First-principles data

r2SCAN meta-GGA predicts that intermetallic LaRuAl3 (No. 221) has a cell length a of 4.709 Å, a ρ_calc of 5.102 g cm⁻³, an average nearest-neighbor distance ⟨dNN⟩ of 2.550 Å and a mean nearest-neighbour (NN) distance of ruthenium for a coordination number of 6 of 2.355 Å.
r2SCAN meta-GGA gives the indium nitride InN (No. 216) a cell length a of 5.004 Å, a ρ_calc of 6.828 g cm⁻³, an average nearest-neighbor distance ⟨dNN⟩ of 2.167 Å and a mean nearest-neighbour (NN) distance of indium for a coordination number of 4 of 2.167 Å. Measurements on InN (F-43m) find a = 4.98 Å (3C, 298 K) and a density of 6.97 g/cm³ (cubic, X-ray).
DFT (PBEsol) predicts that TlRbLi2Te2 (P4mm) has a cell length a of 4.773 Å, a lattice parameter c of 7.879 Å, a ρ_calc of 5.171 g cm⁻³, an average nearest-neighbor distance ⟨dNN⟩ of 3.005 Å and a mean nearest-neighbour (NN) distance of tellurium for a coordination number of 4 of 2.809 Å.
r2SCAN meta-GGA gives ZrPdCuIn (P42/mmc) a cell length a of 4.610 Å, a lattice parameter c of 6.473 Å, a ρ_calc of 9.078 g cm⁻³, an average nearest-neighbor distance ⟨dNN⟩ of 2.816 Å and a mean nearest-neighbour (NN) distance of palladium for a coordination number of 8 of 2.816 Å.
r2SCAN meta-GGA gives intermetallic Mg2TaPd3 (No. 123) (remark: doubtful: the k-mesh, or the interpolation on it, may be too coarse) a cell length a of 2.924 Å and a lattice parameter c of 11.04 Å.
DFT (PBEsol) gives intermetallic MoMnFeGa (No. 216) a cell length a of 5.794 Å, a ρ_calc of 9.439 g cm⁻³, an average nearest-neighbor distance ⟨dNN⟩ of 2.509 Å and a mean nearest-neighbour (NN) distance of iron for a coordination number of 8 of 2.509 Å.
r2SCAN+D3(BJ) gives Hf2Zr2S7Te (Cm) a cell length a of 25.08 Å, a unit-cell parameter b of 3.683 Å, a lattice parameter c of 6.372 Å, a ρ_calc of 5.194 g cm⁻³, an average nearest-neighbor distance ⟨dNN⟩ of 2.564 Å and an angle β between the conventional lattice vectors a and c of 104.5 °.
DFT (PBEsol) predicts that the calcium cerium selenide CaCe3Se4 (No. 65) has a cell length a of 8.312 Å, a unit-cell parameter b of 11.72 Å, a lattice parameter c of 4.126 Å, a ρ_calc of 6.412 g cm⁻³, an average nearest-neighbor distance ⟨dNN⟩ of 2.914 Å and a mean nearest-neighbour (NN) distance of selenium for a coordination number of 6 of 2.929 Å.
r2SCAN meta-GGA predicts that intermetallic La2Ir2AlGa2 (No. 8) has a cell length a of 10.75 Å, a unit-cell parameter b of 4.149 Å, a lattice parameter c of 7.354 Å, a ρ_calc of 9.461 g cm⁻³, an average nearest-neighbor distance ⟨dNN⟩ of 2.710 Å and an angle β between the conventional lattice vectors a and c of 117.5 °.
HSE06 hybrid DFT predicts that the rubidium silver phosphide Rb2AgP (No. 63) has a cell length a of 10.39 Å, a unit-cell parameter b of 7.916 Å, a lattice parameter c of 6.208 Å, a ρ_calc of 4.030 g cm⁻³, an average nearest-neighbor distance ⟨dNN⟩ of 2.985 Å and a mean nearest-neighbour (NN) distance of silver for a coordination number of 2 of 2.453 Å.
rVV10 predicts that an isolated sheet of ErHCl (two monolayers in the same orientation, chlorine above hydrogen) has a cell length a of 3.804 Å, a height difference Δz between the highest and lowest atoms of 15.25 Å and an interlayer separation d (center to center) of 9.066 Å.
r2SCAN meta-GGA predicts that LaRh2Si2N (No. 139) has a cell length a of 4.030 Å, a lattice parameter c of 11.72 Å, a ρ_calc of 7.237 g cm⁻³, an average nearest-neighbor distance ⟨dNN⟩ of 2.121 Å and a mean nearest-neighbour (NN) distance of nitrogen for a coordination number of 2 of 1.727 Å.